{"compound": "Ti₉C₄", "space_group": "P31m, trigonal", "system": "compare: mixture", "method": "PBEsol against the same mixture relaxed again", "ΔE vs. competing-phase mixture (PBEsol) [meV/atom]": 59}